DFT results

Cr4FeAl5 (space group P4/mmm), on the lattice of Ti4FeAl5 / GGA-PBEsol / density of states within about 0.2 eV of the Fermi energy: 1.221 states/eV per atom / spin polarisation near the Fermi level: 2.05 % / largest local spin magnetic moment μ_spin: 2.660 μB
HfOSe (space group P4/nmm) / GLLB-SC / calculated smallest valence-to-conduction band gap at the same k-point: 1.728 eV
Co6PdCu (space group Pmm2) / PET-OMat-S (machine-learned potential) / formation enthalpy: 0.05 eV per atom
RbKCdO2 (space group I4mm), -3% biaxial strain in the (001) plane / revTPSS / hole effective mass mh* harmonically averaged over directions: 2.005 m_0 / strain energy Es: 5.838 meV atom⁻¹ / half-trace of the in-plane stress tensor (compression negative): -1.251 GPa
Ti2AlC MAX phase (space group P63/mmc), +4.5% biaxial strain in the (10-10) plane, other dimensions held / HSE03 / density of states within about 0.2 eV of the Fermi energy: 0.268 states/eV per atom / strain energy Es: 58.92 meV atom⁻¹ / half-trace of the in-plane stress tensor (compression negative): 13.62 GPa
SrCaAu2Ga2 (space group P-3m1) / LDA (VWN) (remark: doubtful: the k-mesh, or the interpolation on it, may be too coarse) / density of states within about 0.2 eV of the Fermi energy: 0.584 states/eV per atom
TiMoInC (space group P6_3mc) / r²SCAN+SOC / density of states within about 0.2 eV of the Fermi energy: 0.396 states/eV per atom
SnGeAs2 (space group I-42d) / PET-OMat-S (machine-learned potential) (remark: doubtful: it relaxed to a cell whose proportions differ from the given one's by over 8%) / average volume per atom: 26.5 Å3/atom